Computed values

formula; space group; theory; result
Na2MnS3; C2/m; r2SCAN; "hole effective mass along [100] 0.88 mₑ; effective mass of holes in the b direction 0.98 mₑ; effective hole mass along the ab-plane normal 7.8 mₑ"
CsMnSe2; C2/c; r2SCAN+rVV10; "hole effective mass at 2° from the c axis 0.87 mₑ; effective mass of holes in the b direction 4.1 mₑ; hole effective mass at 2° from the normal to the bc plane 4.4 mₑ"
C₂₀H₁₇NO; #2; r2SCAN+rVV10; "hole effective mass at 5° from the c axis 5.7 mₑ; effective mass of holes at 13° to the ac-plane normal 14 mₑ"
K₃TlCl₆; #14; r2SCAN+rVV10; "effective mass of holes at 3° to the ab-plane normal 6.3 mₑ; effective mass of holes in the plane normal to that direction 32 mₑ"